crystal & space group & case & theory & remark & result \\
\hline
Ta₂NiAl₃ & R-3m, rhombohedral & - & r²SCAN & - & electrons per atom (filled shells, Ta 5d) 4.1; band centre from the Fermi level (filled shells, Ta 5d) -1.89 eV; electrons per atom (filled shells, Ni 3d) 8.9; band centre from the Fermi level (filled shells, Ni 3d) -2.16 eV; electrons per atom (filled shells, Al 3p) 2.4; band centre from the Fermi level (filled shells, Al 3p) -3.77 eV \\
Ni₃Cu₃Al₂ & Pmmm, orthorhombic & - & r²SCAN & - & electrons per atom (filled shells, Ni 3d) 8.9; band centre from the Fermi level (filled shells, Ni 3d) -2.04 eV; electrons per atom (filled shells, Cu 3d) 9.7; band centre from the Fermi level (filled shells, Cu 3d) -3.60 eV; electrons per atom (filled shells, Al 3p) 2.5; band centre from the Fermi level (filled shells, Al 3p) -4.52 eV \\
Sr₂Pt₄In₃Sb & P-4m2, tetragonal & - & r²SCAN & - & mean Bader charge (Sr) 1.47 e; mean Bader charge (Pt) -1.22 e; mean Bader charge (In) 0.57 e; mean Bader charge (Sb) 0.24 e \\
magnesium pyrosulfate & P-1, triclinic & - & r2SCAN with spin–orbit coupling & - & r2SCAN gap with the coupling 6.62 eV \\
CuInZrSeS2 & Cmcm & - & r2SCAN with spin–orbit coupling & - & valence spin splitting 0.00 meV; valence spin splitting coefficient α 0.00 eV Å; conduction spin splitting 0.00 meV; conduction spin splitting coefficient α 0.00 eV Å \\
Pd₂ScO₄ & I4₁/a, tetragonal & - & r²SCAN & - & permittivity at 633 nm (ε1) 5.8; permittivity at 633 nm (ε2) 2.8 \\
La₂Mg₃Ag & Pmm2, orthorhombic & - & r²SCAN & - & nearest neighbours (Mg–Ag) 2.97 Å; nearest neighbours (Mg–Mg) 3.03 Å; nearest neighbours (La–Mg) 3.36 Å; nearest neighbours (La–Ag) 3.38 Å \\
Mg₂Zr & Cmcm, orthorhombic & - & r²SCAN & - & permittivity at 633 nm (ε1) -9.9; permittivity at 633 nm (ε2) 20 \\
Na2BiAuCl6 & P1 & - & r2SCAN+rVV10 shifted to the HSE06 gap & - & refractive index at long wavelengths 1.90; electronic permittivity 3.61; refractive index at 589 nm 1.96; birefringence at long wavelengths 0.101; birefringence at 589 nm 0.108; Abbe number 23 \\
D024 ZrPd₃ & - & - & r²SCAN & - & reflectance (450 nm) 62 %; reflectance (550 nm) 61 %; reflectance (633 nm) 57 %; reflectance (650 nm) 56 % \\
K₂Li₂TeSe & P4mm, tetragonal & - & r2SCAN+rVV10 & - & distance to the next valence band 0.00 eV \\
yttrium sulfate & R-3c, rhombohedral & - & r2SCAN shifted to the HSE06 gap & - & refractive index at 589 nm (across c) 1.54; refractive index at 589 nm (along c) 1.53 \\
V2Ru3Ge & Cmmm & - & r²SCAN & - & resistivity times mean free path along worst axis 32.4 ×10⁻¹⁶ Ω m²; spin polarisation of current 63 % \\
Rb₃PaU₂S₆ & C2/m, monoclinic & - & r2SCAN+rVV10 & - & states at Fermi level with spin-orbit coupling 0.29 per eV per atom \\
PdPt₁₅Zn₄ & P4/mmm, tetragonal & - & r²SCAN & - & states at Fermi level with spin-orbit coupling 0.85 per eV per atom \\
Cs₃CdIn₃Br₈ & R-3m, rhombohedral & - & r2SCAN+rVV10 & - & mean Bader charge (Cs) 0.84 e; mean Bader charge (Cd) 1.10 e; mean Bader charge (In) 0.72 e; mean Bader charge (Br) -0.72 e \\
Y₆SiS₅ & C2/m, monoclinic & - & r²SCAN & - & interband ε2 (3 eV) 4.7; interband ε2 (5 eV) 4.5 \\
Cr₅FeIr₆ & Immm, orthorhombic & - & r²SCAN & - & nearest neighbours (Fe–Ir) 2.62 Å; nearest neighbours (Cr–Ir) 2.64 Å \\
ErGa & Cmcm & - & r²SCAN & - & mean interband ε2 from 800 to 2500 nm 24 \\
HfCr3Ge2 & P63/mmc & - & r²SCAN & - & absorption of a small sphere in water (400 to 700 nm) 11 μm²/μm³; absorption of a small sphere in water (700 to 1350 nm) 3.8 μm²/μm³ \\
C₁₈H₁₃F₃INO₂ & P-1, triclinic & - & r2SCAN+rVV10 & - & quadrupole coupling size (I) 1984 MHz; highest NQR line (I) 593 MHz \\
Zr₄Zn₃ & I4/mmm, tetragonal & - & r²SCAN & - & colour CIELAB (L*) 80; colour CIELAB (a*) -1; colour CIELAB (b*) 2; colour CIELAB (C*) 2 \\
C₁₆H₂₀F₁₂O₄ & P-1, triclinic & - & r2SCAN+rVV10 & - & mean Bader basin volume (C) 6.2 Å³; mean Bader basin volume (H) 6.4 Å³; mean Bader basin volume (O) 12.7 Å³; mean Bader basin volume (F) 14.6 Å³ \\
Nb₄Zn₅ & I4/mmm, tetragonal & - & r²SCAN & - & mean interband ε2 from 800 to 2500 nm 34 \\
Ba2RhPdSn4 & Amm2 & - & r²SCAN & - & nearest neighbours (Rh–Sn) 2.74 Å; nearest neighbours (Pd–Sn) 2.78 Å; nearest neighbours (Ba–Rh) 3.45 Å; nearest neighbours (Ba–Pd) 3.47 Å \\
Ni₅Rh₂Pd₂ & P-1, triclinic & - & r²SCAN & - & mean Bader basin volume (Ni) 10.8 Å³; mean Bader basin volume (Rh) 14.4 Å³; mean Bader basin volume (Pd) 14.7 Å³ \\
Rb3OsH7 & Fmm2 & 189Os Mössbauer spectrum & r²SCAN & - & isomer shift against a source of ¹⁸⁹Ir (Os) 0.10 mm/s \\
Ti₄SiN₂ & Cmcm, orthorhombic & - & r²SCAN & metallic, and in good metals electrons carry most of the heat & electronic thermal conductivity by Wiedemann Franz at 300 K 15 W/(m K); bulk over shear modulus 1.74; longitudinal sound speed 8.64 km/s; transverse sound speed 4.93 km/s; mean sound speed 5.48 km/s; Debye temperature 711 K; minimum lattice thermal conductivity 2.0 W/(m K) \\
SrIrSi & P2₁3, cubic & - & r²SCAN & - & interband ε2 (3 eV) 13; interband ε2 (5 eV) 6.4 \\
LaNi & Cmcm, orthorhombic & - & r²SCAN & - & absorption of a small sphere in water (400 to 700 nm) 15 μm²/μm³; absorption of a small sphere in water (700 to 1350 nm) 5.1 μm²/μm³ \\
CaIn₆Te₁₀ & C2, monoclinic & - & r2SCAN+rVV10 & - & energy of formation -0.59 eV/atom \\
Sr2VO4 & P21/c & - & r2SCAN+U & - & nearest neighbours (V–O) 1.76 Å; nearest neighbours (Sr–O) 2.43 Å \\